First-principles data

Y2Rh3IrSi4 (space group P-4m2) | r²SCAN | permittivity at 633 nm (ε1) -0.99 | permittivity at 633 nm (ε2) 17
Zn3In4 (space group P6/mmm) | r²SCAN | permittivity at 633 nm (ε1) -42 | permittivity at 633 nm (ε2) 24
Ti2Ir5Si (space group Pbam) | r²SCAN | permittivity at 633 nm (ε1) 24 | permittivity at 633 nm (ε2) 28
GdCo4B (space group P6/mmm) | r²SCAN | permittivity at 633 nm (ε1) -2.4 | permittivity at 633 nm (ε2) 24